Pd(110)/w-AlN(0001)/Pd(110) capacitor in short circuit, single-domain film of 8 cation layers, abrupt interfaces, fcc-Pd coherently strained to the film by r2SCAN+rVV10 (remark: not checked against measurements) => zero-field P_z of the mid-film structure (layered hexagonal reference) 132.6 μC/cm2, dielectric displacement at the film centre 130.6 μC/cm2, mid-film strain along the film normal, referenced to bulk with identical in-plane lattice constants -0.2 %, average out-of-plane polar cation–anion displacement in the bulk 0.59 angstrom
ruthenium boride Ru₂B₃ [P6₃/mmc, no. 194], r2SCAN-optimized geometry by HSE06 => Sharvin conductance per unit area through the (0001) plane 0.351 ×10¹⁵ S/m², Sharvin conductance per unit area through the (10-10) plane 0.508 ×10¹⁵ S/m², Sharvin conductance per unit area through the (11-20) plane 0.539 ×10¹⁵ S/m², Sharvin conductance per unit area through the (10-11) plane 0.521 ×10¹⁵ S/m²
bare Mo(110), reaction Mo(CO)6 → Mo(CO)5* + CO* at a full inhibitor layer of butanoic acid (bound by nPrCOOH → C4H7O* + O* + ½ H2; 3.9 per nm²), less one molecule per cell,, 1.54 nm² cell, gas at 10 Pa by transition-state theory on r2SCAN+rVV10 (remark: not checked against measurements; a higher saddle may lie on the way; from a constrained structure, not a true saddle; with estimated vibrations) => E_a(from adsorbed state, 250 °C) in the Arrhenius rate law 0.01 eV, log10 of the prefactor of the reaction from the adsorbed state in s⁻¹ at 250 °C 13.1, log10 of the rate constant from the adsorbed state in s⁻¹ at 250 °C 13.0, log10(k_−1/s⁻¹) for the reverse step at 250 °C 7.3, log10 of the forward turnover frequency in s⁻¹ at 250 °C, neglecting the reverse reaction 4.1
amorphous mixed oxide of indium, gallium and zinc in the atomic proportions 2:1:1, Ga atom (bonded to 4 O at 1.80 to 1.93 Å) (the lower in coupling of 2 such), defect-free, melt-quenched sample 5 by HSE06 on r2SCAN geometries (remark: such values missed their lab check; a learned potential made the glass) => C_Q (e²qQ/h) of ⁷¹Ga -19.1 MHz
Al in place of Hf at the 180° domain wall on (010) in polar orthorhombic (Pca21) Hf0.5Zr0.5O2, with the tetragonal pattern kept and the polar layers in register, cations ordered in planes that alternate along c, at -2% biaxial strain across the polar axis, charge -1, defect at (0, 0, 0) of the non-polar parent's cell, one defect per 53 Å² of wall, wall moving with oxygen staying in its cation tetrahedron by LDA on r2SCAN+rVV10 geometries (remark: not checked against measurements) => domain-wall motion barrier without the defect, for the same wall area 0.204 eV
(3NH₂ + NH₃)/AlN(0001) with one adsorbate on each top-layer Al, Al atom (bonded to O and 2 C, and to N of the surface) of intact adsorbed AlMe2(OiPr), at a coverage of 1.00/nm² by HSE06 ΔSCF on r2SCAN+rVV10 geometries (remark: its lab check passed, but had no case like this; the slab has an unscreened polarization field; the slab's own field lowers the top's lines by roughly 0.55 eV against the substrate's) => Al 2p3/2 relative binding energy (substrate line set to zero) -0.70 eV
amorphous SiO2 with 4.1 OH per nm², reaction [C4H9O3P]H* + Hf(OtBu)4 → [C4H9O3P]Hf(OtBu)3* + tBuOH (Hf(OtBu)4 = tetrakis(tert-butoxo)hafnium) at a full inhibitor layer of butylphosphonic acid (bound by BuPO3H2 + OH* → PC4H10O3* + H2O; 3.4 per nm²), less one molecule per cell,, 1.45 nm² cell, gas at 10 Pa by transition-state theory on rev-vdW-DF2//r2SCAN+rVV10 (remark: not checked against measurements; a chelated product may be lower; an upper limit; one patch of a glass that a learned potential made; the slab has a lower form; with estimated vibrations) => log10 of the net rate per site in s⁻¹ at 150 °C, ignoring competing reactions 4.1, log10 of the net rate per site in s⁻¹ at 250 °C, ignoring competing reactions 4.0, log10 of the net rate per site in s⁻¹ at 350 °C, ignoring competing reactions 3.9
gaseous NbF2Cl, name: chlorodifluoroniobium by binary-encounter-Bethe (BEB) theory on Hartree-Fock orbitals with an ωB97M-V threshold (remark: not checked against measurements; Hartree-Fock's electronic state may differ from DFT's) => 10 eV total electron ionisation (EI) cross-section 0.0952 Å², 12 eV total electron ionisation (EI) cross-section 0.310 Å², 15 eV total electron ionisation (EI) cross-section 1.06 Å², 20 eV total electron ionisation (EI) cross-section 2.72 Å², 30 eV total electron ionisation (EI) cross-section 5.48 Å², 50 eV total electron ionisation (EI) cross-section 7.91 Å²
MnP-type PdSi [Pnma], r2SCAN structure, axes b < a < c by LAK => Sharvin conductance per unit area through the (001) plane 0.462 ×10¹⁵ S/m², Sharvin conductance per unit area through the (100) plane 0.620 ×10¹⁵ S/m², Sharvin conductance per unit area through the (010) plane 0.498 ×10¹⁵ S/m², Sharvin conductance per unit area through the (110) plane 0.545 ×10¹⁵ S/m², Sharvin conductance per unit area through the (101) plane 0.588 ×10¹⁵ S/m², Sharvin conductance per unit area through the (011) plane 0.505 ×10¹⁵ S/m²
heavily doped Ge (Fd-3m) with Ga substituting for 1.56% of the host atoms (6.8×10²⁰ cm⁻³), neutral dopants in a periodic supercell, undoped r2SCAN lattice parameters, without SOC, CBM taken at L by LAK on r2SCAN geometries (remark: the same calculation in HSE06 missed its lab check) => optical band gap widening of the undoped host with the same number of holes in the rigid-band model 0.589 eV, Drude effective mass for an equal density of holes in the rigid bands of the undoped host 0.296 m_e, unscreened free-carrier plasma energy from rigid emptying of the undoped host's valence bands to the same hole concentration 1.78 eV
gas-phase dissociative ionization e⁻ + Mg(NH2)(NEt2) → Mg(NEt2) + NH2⁺ + 2 e⁻ by r2SCAN-D4//ωB97X-D3(BJ) (remark: not checked against measurements) => thermochemical threshold E_th(0 K) 14.46 eV
pair of neutral Re and Hg atoms in vacuum, lowest electronic state found, unrestricted calculation by scalar-relativistic r2SCAN => N↑ − N↓ at 1.6 Å separation 3, N↑ − N↓ at 1.8 Å separation 3, N↑ − N↓ at 2 Å separation 5, N↑ − N↓ at 2.2 Å separation 5, N↑ − N↓ at 2.4 Å separation 5, N↑ − N↓ at 2.6 Å separation 5
reaction ScCp2* + H* → Sc(Cp)* + CpH* on Al/Sc-terminated Al3Sc(111) by harmonic transition-state theory on optB88-vdW//rev-vdW-DF2 (remark: the same calculation in rev-vdW-DF2 missed its lab check on barriers; only an estimate, as no saddle converged) => common logarithm of the rate constant of the forward reaction in s⁻¹ per site, at 200 °C and unit coverages -2.4, common logarithm of the rate constant of the forward reaction in s⁻¹ per site, at 300 °C and unit coverages 0.3, common logarithm of the rate constant of the forward reaction in s⁻¹ per site, at 400 °C and unit coverages 2.2, log10 of the backward rate constant in site⁻¹ s⁻¹ at 300 °C and unit coverages 8.7
MoO₂Cl₂/Pd(111), clean surface, adsorbed without dissociation, 0.95/nm² by r2SCAN+rVV10 (remark: this method missed its lab check; at best metastable, as a reacted form is lower in r2SCAN+rVV10) => electronic adsorption energy ΔE_ads, exothermic negative -1.74 eV
regular Hf-O bonding site near the all-amorphous interface of HfO₂ on In₃GaZn₂O₈, 1.7 Å into the amorphous HfO2 from interface 2, total charge 0, reaction: Hf-O + H2 → Hf-H + H-O by r2SCAN + harmonic transition-state theory (remark: one path at one site in one model; only H's modes are counted; no tunnelling; not checked against measurements) => KIE (k_H/k_D) of the forward reaction at 125 °C 2.0, KIE (k_H/k_D) of the forward reaction at 400 °C 1.9, hydrogen/deuterium rate ratio of the back reaction at 125 °C 2.9, hydrogen/deuterium rate ratio of the back reaction at 400 °C 2.0
surface dissociation step C₂H₄(ad) → 2 CH₂(ad) on ruthenium(10-11) by RPBE//rev-vdW-DF2 => activation barrier relative to the adsorbed reactant 0.87 eV, energy of the activated complex relative to the reactant in the gas phase 0.10 eV
*RhCl(CO)₂ → *Rh(CO)₂ + *Cl on CH₃*-precovered Rh(111), 6.0 CH₃* nm⁻², 1.01 nm² surface supercell by harmonic transition-state theory on r2SCAN+rVV10//rev-vdW-DF2 (remark: the same calculation in rev-vdW-DF2 missed its lab check on clean surfaces' barriers; the layer rearranges into a higher form than its reference, and a lower one may exist; the search may have missed a lower arrangement of the layer; the slab's lower magnetic state isn't used; may be too fast, as any rise to the separated fragments isn't counted) => log10(k_1/s⁻¹), forward step, T = 200 °C 6.8, log10(k_1/s⁻¹), forward step, T = 300 °C 8.0, log10(k_1/s⁻¹), forward step, T = 400 °C 8.8, log10 of the reactive sticking probability at 300 °C, assuming no blocking by the layer 0.0
nickel silicide NiSi₂ [Fm-3m, no. 225], substrate-free layer, 0.62 nm thick, parallel to the (111) plane, conduction along [1-21] at 300 K, slab of 6 atomic layers cleaved to leave Si 0.78 Å above the underlying Ni plane on each face, ordered array of 8 F adatoms per nm² on the upper face by PBEsol on rescaled r2SCAN geometries (remark: not checked against measurements; for the clean film: a slightly lower magnetic state may exist) => ballistic conductance relative to the clean film along the same crystal direction 1.07
3C-SiC [F-43m, no. 216], As on the Si site, using elemental reference phases for the atomic chemical potentials by r2SCAN with HSE06 band edges (remark: not checked against measurements) => defect formation energy at mid-gap 1.77 eV, lowest-formation-energy charge state at midgap 1 e
reaction Rh(Me-amd)(CO)2* → Rh(CH3NC(CH2)NCH3)(CO)2* + H* on Si-terminated MnP-type RhSi(011) (axes b < a < c), Me-amd: N,N'-dimethylacetamidinate by optB88-vdW//rev-vdW-DF2 (remark: this method puts whole depositions too far uphill) => reaction energy for separately adsorbed reactants and products 0.12 eV
otherwise clean Si(001)-2×1, strained by −3.0% in its plane, reaction SiH3* → SiH2* + H* (decomposition of an adsorbed fragment; the group's H moves to a surface Si atom that is three or more bonds from its site, and its Si atom bonds to a surface Si atom that is two bonds from its site) at the two atoms of one dimer (Si-SiH3 and Si-H), 2.22 nm² cell by r2SCAN+rVV10 (remark: this method missed its lab check on barriers; a state with two lone dangling bonds may have a lower, spin-polarized form) => E_a 1.15 eV, reverse barrier 1.81 eV
gas-phase reaction WO2F2 + NH3 → WO2F(NH2) + HF by PBE0-D3(BJ) (remark: not checked against measurements; the saddle lies below the separated products; the barrier from the reactants' complex may be much higher) => enthalpy of activation at 298 K (one step, relative to separated reactants) 26.4 kJ mol⁻¹, entropy of activation at 298 K and 1 bar (elementary step, from separated reactants) -146 J/(mol K)
amorphous InGaZnO₄ generated with a cooling rate of 270 K/ps, O atom (neighbours Ga at 1.86 Å (which has 4 O), Zn at 1.95 Å (4 O), Zn at 2.06 Å (4 O), Ga at 2.20 Å (4 O); 2.41 Å from the defect) at interstitial H (charge -1; as H on metal; nearest metals Ga at 1.6 Å, Zn at 2.3 Å, Zn at 2.5 Å, In at 3.1 Å and Ga at 3.1 Å) by LAK ΔSCF on r2SCAN geometries (remark: not checked against measurements; a learned potential made the glass; usually not the lowest form at this charge; without the cell's charged background, about 0.2 eV higher per unit of positive charge) => XPS chemical shift ΔE_b of the O 1s level relative to its mean in the defect-free film -0.08 eV
amorphous In-Ga-Zn oxide (In:Ga:Zn = 3:1:1), O atom (bonded to 3 In and 1 Ga; 2.70 Å from the defect) at an O vacancy holding one H (charge +1; as H on metal; the missing O was bonded to 3 In; nearest metals In at 2.0 Å, In at 2.1 Å, In at 2.2 Å, In at 3.2 Å and Ga at 3.6 Å) by HSE06 on r2SCAN geometries (remark: such values missed their lab check; a learned potential made the glass) => ¹⁷O quadrupole coupling constant (C_Q) 1.85 MHz